Computed values

compound	space group	system	theory	result	observed
NbWMo2	Pm, monoclinic	biaxially strained by +3% in the (001) plane, cell otherwise fixed	PBEsol	density of states within about 0.2 eV of the Fermi level 0.453 states/eV per atom	-
InPN2	P3m1, trigonal	constrained to the InBN2 lattice	PBE	density of states within about 0.2 eV of the Fermi level 0.426 states/eV per atom; mean Fermi velocity 3.266 10⁵ m/s	-
Cu	Fm-3m	-	PBEsol	density of states within about 0.2 eV of the Fermi level 0.298 states/eV per atom; mean Fermi velocity 10.93 10⁵ m/s; shear modulus (Hill average) 58.20 GPa; Young's modulus (Hill average) 156.2 GPa; elastic constant C11 203.8 GPa; elastic constant C12 144.4 GPa	shear modulus 48 GPa (fcc), Young's modulus 123 GPa (approximate), C11 169 GPa (fcc), C12 121 GPa (fcc, single crystal, 298 K)
TaTiC2	P4/mmm, tetragonal	ε_[100] = +1.6%, uniaxial	PBE	density of states within about 0.2 eV of the Fermi level 0.303 states/eV per atom; mean Fermi velocity 6.902 10⁵ m/s; energy relative to the unstrained cell 4.074 meV/atom; uniaxial stress, positive in tension 7.657 GPa	-
Mo3SnTe8	-	2D sheet, in-plane strain: +2.4%, biaxial	r2SCAN+rVV10	density of states within about 0.2 eV of the Fermi level 0.451 states/eV per atom	-
HfMoN2	P-6m2, hexagonal	-	RPBE	density of states within about 0.2 eV of the Fermi level 0.600 states/eV per atom; mean Fermi velocity 2.901 10⁵ m/s	-
VPtTe4	P2/m, monoclinic	-	PBEsol	density of states within about 0.2 eV of the Fermi level 0.597 states/eV per atom; spin polarisation near the Fermi level 47.32 %; largest spin moment on one atom 1.564 μB	-
PtCoSi	F-43m, cubic	-	PBEsol	density of states within about 0.2 eV of the Fermi level 0.493 states/eV per atom; mean Fermi velocity 5.839 10⁵ m/s; shear modulus (Hill average) 79.20 GPa; Young's modulus (Hill average) 212.3 GPa; elastic constant C11 377.6 GPa; elastic constant C12 143.5 GPa	-
HfTiSi	F-43m, cubic	-	PBE	density of states within about 0.2 eV of the Fermi level 2.352 states/eV per atom; mean Fermi velocity 1.677 10⁵ m/s; Drude plasma energy (mean over directions) 3.492 eV; resistivity times mean free path, ρλ (mean over directions) 8.205 10⁻¹⁶ Ω m²	-
InBSb2	P3m1, trigonal	-	PBEsol	density of states within about 0.2 eV of the Fermi level 0.259 states/eV per atom; mean Fermi velocity 4.833 10⁵ m/s	-
Sc3PbC	Pm-3m, cubic	-1.5% isotropic strain within the (001) plane	PBE	density of states within about 0.2 eV of the Fermi level 0.512 states/eV per atom; energy relative to the unstrained cell 6.561 meV/atom; mean in-plane stress, positive in tension -3.778 GPa	-
CsCl-type AlRu	-	ε_[111] = -2%, uniaxial	LDA	density of states within about 0.2 eV of the Fermi level 0.740 states/eV per atom; mean Fermi velocity 5.865 10⁵ m/s; energy relative to the unstrained cell 5.826 meV/atom; uniaxial stress, positive in tension -7.641 GPa	-
Ga2TeS	R-3m	-	SCAN	density of states within about 0.2 eV of the Fermi level 0.424 states/eV per atom; mean Fermi velocity 8.563 10⁵ m/s	-
In2B2AsSb3	Imm2, orthorhombic	at p = 0.5 GPa	PBEsol	density of states within about 0.2 eV of the Fermi level 0.414 states/eV per atom	-
TmYAg2	Fm-3m	-	PW91	density of states within about 0.2 eV of the Fermi level 3.514 states/eV per atom; mean Fermi velocity 1.073 10⁵ m/s; spin polarisation near the Fermi level -81.43 %; largest spin moment on one atom 1.278 μB	-
PbTaO3	Pm-3m	at 20 GPa	vdW-DF-cx	density of states within about 0.2 eV of the Fermi level 0.398 states/eV per atom	-